ZrPd6Au5 (Cmmm) | DFT-r2SCAN | Drude plasma energy ħΩ_p: 4.22 eV | √⟨v_F²⟩: 5.70 ×10⁵ m/s | product of resistivity and mean free path: 17.2 ×10⁻¹⁶ Ω m² | lowest free-carrier plasma energy: 4.07 eV | maximum plasma energy ħω_p: 4.49 eV | resistivity scaling figure of merit ρλ for the best axis: 16.2 ×10⁻¹⁶ Ω m²
Sc2CoAuGa4 (Amm2) | DFT-r2SCAN | Drude plasma energy ħΩ_p: 3.62 eV | √⟨v_F²⟩: 4.62 ×10⁵ m/s | product of resistivity and mean free path: 18.2 ×10⁻¹⁶ Ω m² | lowest free-carrier plasma energy: 2.69 eV | maximum plasma energy ħω_p: 4.43 eV | resistivity scaling figure of merit ρλ for the best axis: 12.0 ×10⁻¹⁶ Ω m²
Y3SnN2 (P6_3/mmc) | DFT-r2SCAN | Drude plasma energy ħΩ_p: 3.64 eV | √⟨v_F²⟩: 6.87 ×10⁵ m/s | product of resistivity and mean free path: 26.1 ×10⁻¹⁶ Ω m² | lowest free-carrier plasma energy: 1.86 eV | maximum plasma energy ħω_p: 4.26 eV | resistivity scaling figure of merit ρλ for the best axis: 19.2 ×10⁻¹⁶ Ω m²
ordered Zr0.5Ti0.5Al (P4/mmm) | DFT-r2SCAN | Drude plasma energy ħΩ_p: 3.74 eV | √⟨v_F²⟩: 4.56 ×10⁵ m/s | product of resistivity and mean free path: 17.5 ×10⁻¹⁶ Ω m² | lowest free-carrier plasma energy: 3.63 eV | maximum plasma energy ħω_p: 3.79 eV | resistivity scaling figure of merit ρλ for the best axis: 17.4 ×10⁻¹⁶ Ω m²
Zr20Si13 (P2/m) | DFT-r2SCAN | Drude plasma energy ħΩ_p: 2.27 eV | √⟨v_F²⟩: 2.81 ×10⁵ m/s | product of resistivity and mean free path: 29.0 ×10⁻¹⁶ Ω m² | lowest free-carrier plasma energy: 1.78 eV | maximum plasma energy ħω_p: 3.02 eV | resistivity scaling figure of merit ρλ for the best axis: 18.7 ×10⁻¹⁶ Ω m²
Ba5Pt5Zn2 (C2/m) | DFT-r2SCAN | Drude plasma energy ħΩ_p: 2.09 eV | √⟨v_F²⟩: 4.39 ×10⁵ m/s | product of resistivity and mean free path: 51.2 ×10⁻¹⁶ Ω m² | lowest free-carrier plasma energy: 1.62 eV | maximum plasma energy ħω_p: 2.55 eV | resistivity scaling figure of merit ρλ for the best axis: 34.0 ×10⁻¹⁶ Ω m²
SrAg2Ga2 (I4/mmm) | DFT-r2SCAN | Drude plasma energy ħΩ_p: 6.24 eV | √⟨v_F²⟩: 8.53 ×10⁵ m/s | product of resistivity and mean free path: 11.3 ×10⁻¹⁶ Ω m² | lowest free-carrier plasma energy: 4.56 eV | maximum plasma energy ħω_p: 6.92 eV | resistivity scaling figure of merit ρλ for the best axis: 9.29 ×10⁻¹⁶ Ω m²
ScSn (Cmcm) | DFT-r2SCAN | Drude plasma energy ħΩ_p: 3.69 eV | √⟨v_F²⟩: 4.60 ×10⁵ m/s | product of resistivity and mean free path: 17.8 ×10⁻¹⁶ Ω m² | lowest free-carrier plasma energy: 2.52 eV | maximum plasma energy ħω_p: 5.09 eV | resistivity scaling figure of merit ρλ for the best axis: 9.28 ×10⁻¹⁶ Ω m²